Computed values

tetragonal AmLi2SiO4 (I-42m) by r²SCAN => mean electron mass 0.51 electron masses